First-principles data

We ran r²SCAN on La₂CoAuC (P4/mmm, tetragonal) and found that its unscreened intraband plasma energy is 3.19 eV, its smallest principal Drude plasma energy ħω_p is 2.95 eV, its lowest plasmon energy is 12.43 eV, its plasmonic figure of merit −ε′/ε″ at 633 nm is 0.19, its solar absorptance of an opaque sample is 45 % and its light transmittance τv of a 10 nm layer is 32 %.
We ran r²SCAN on CrBAsO (Pmc2₁, orthorhombic) and found that its electronic DOS at the Fermi energy is 0.13 per eV per atom.
We ran r²SCAN + spin-orbit coupling on Cs₂Mg₂S₃ (C2/m, monoclinic) and found that its valence-band spin splitting is 0.00 meV, its α (VB spin splitting) is 0.00 eV Å, its spin splitting of the conduction band is 0.00 meV and its linear spin-splitting coefficient of the conduction band is 0.00 eV Å.
When C8H8N2O2 (P-1) is calculated with r²SCAN+rVV10, the me* (DOS) is 3.3 m0, the CB effective density of states at 300 K is 1.5e+20 cm⁻³, the gap to the next-higher conduction band is 0.16 eV, the effective mass (holes) is 4.5 m0, the density-of-states mass md* for holes is 7.1 m0 and the NV (300 K) is 4.7e+20 cm⁻³.
When TiCrB₄ (P6/mmm, hexagonal) is calculated with r²SCAN, the ρλ along the worst axis is 16.1 ×10⁻¹⁶ Ω m² and the degree of spin polarization of the current is 33 %.
We ran r²SCAN on HoNi₄B (P6/mmm, hexagonal) and found that its bulk modulus B is 179 GPa.
We ran r²SCAN on ZrMn₂Ni₉ (P4/mmm, tetragonal) (remark: metallic, and in good metals electrons carry most of the heat) and found that its ratio of bulk modulus to shear modulus is 2.02, its longitudinal sound velocity is 5.95 km s⁻¹, its shear wave velocity is 3.25 km s⁻¹, its Debye velocity is 3.62 km s⁻¹, its T_Debye is 474 K and its amorphous limit of the lattice thermal conductivity is 1.3 W/(m·K).
When Hf₄V₂Al₃C₃ (C2/c, monoclinic) is calculated with r²SCAN, the computed VBM–CBM gap is 0.00 eV.
We ran r²SCAN+U on Sr₂Mn(BO₃)₂ (C2/m, monoclinic) and found that its average on-site plus induced spin moment μs per Mn is 5 μ_B.
We ran r²SCAN on HfCuAl (P-6m2) and found that its average Bader volume of Hf is 15.3 Å^3, its average Bader volume of Cu is 20.6 Å^3 and its average Bader volume of Al is 13.0 Å^3.
When Y3VPt12 (P4/mmm) is calculated with r²SCAN, the N(EF) including spin-orbit coupling is 0.68 per eV per atom and the atomisation energy per atom including spin-orbit effects is 5.79 eV atom⁻¹.
We ran r²SCAN+rVV10 on C₁₃H₂₀BrNO₂ (P-1, triclinic) and found that its magnitude of e²qQ/h at the Br site is 28.5 MHz and its highest-frequency Br NQR line is 15.6 MHz.
We ran r²SCAN on LaY₂Co₆ (P6/mmm, hexagonal) and found that its single-crystal elastic constant C11 is 181 GPa, its single-crystal elastic constant C12 is 103 GPa, its single-crystal elastic constant C13 is 47.1 GPa, its single-crystal elastic constant C33 is 148 GPa and its single-crystal elastic constant C44 is 41.0 GPa.
We ran r²SCAN+rVV10 on C₁₆H₁₂CoN₂O₄ (Cc, monoclinic) and found that its Vzz at the Co nucleus is -5.45 ×10²¹ V/m², its asymmetry parameter of the electric field gradient at Co is 0.71, its magnitude of e²qQ/h at the Co site is 55.3 MHz and its highest-frequency Co NQR line is 11.2 MHz.
When Ta₃Mo (Immm, orthorhombic) is calculated with r²SCAN, the average Bader volume of Ta is 17.1 Å^3 and the average Bader volume of Mo is 18.3 Å^3.
When Ba₂In₂Sn₃ (C2/m, monoclinic) is calculated with r²SCAN, the electronic DOS at the Fermi energy is 0.39 per eV per atom.